Calculated properties

LAK on r2SCAN geometries run on amorphous InGaZnO4 of low density (4.75 g/cm³), O atom (bonded to 2 In and 1 Ga at 1.82 to 2.24 Å), defect-free, quenched sample 7 (remark: such values missed their lab check; a learned potential made the glass; the sign means little, as η is near 1) finished: nuclear quadrupole coupling constant C_Q of ¹⁷O = -4.97 MHz